Computed values

thermal ALD of HfN on Hf/N-terminated HfN(100) from Hf(N(CH3)2)4, then N2H4, doses: 10 Pa for 2 s then 100 Pa for 10 s, with 5 s purges by a mean-field microkinetic model on optB88-vdW//rev-vdW-DF2 (worse than guessing on published processes) (remark: this model missed its lab check; the model lacks some of a nitride's states, so a lack of growth may be false; growth from the precursor alone may be false; the model has no sink for the precursor's carbon, so any that stays limits growth; saturation is unsure, as dense layers rebuild the surface; no growth of HfN; that may be false, as this functional puts deposition too far uphill) -> net GPC (Hf, 100 °C) 0.00 atoms/nm², net GPC (N, 100 °C) 0.00 atoms/nm², net GPC (Hf, 200 °C) 0.024 atoms/nm², net GPC (N, 200 °C) 0.033 atoms/nm²
thermal ALD of HfSi on Si-terminated HfSi(210) (axes b < c < a) from Hf(CH3O)(MeCp)2(CH3), then SiH3CH3, doses: 10 Pa for 2 s then 100 Pa for 10 s, with 5 s purges by a mean-field microkinetic model on RPBE//rev-vdW-DF2 (worse than guessing on published processes) (remark: this model missed its lab check; the model has no sink for the precursor's carbon, so any that stays limits growth; no growth of HfSi; that may be false, as this functional puts deposition too far uphill) -> net GPC (Hf, 100 °C) 0.00 atoms/nm², net GPC (Si, 100 °C) 0.00 atoms/nm², net GPC (Hf, 200 °C) 0.00 atoms/nm², net GPC (Si, 200 °C) 0.00 atoms/nm², net GPC (Hf, 300 °C) 0.00 atoms/nm², net GPC (Si, 300 °C) 0.00 atoms/nm²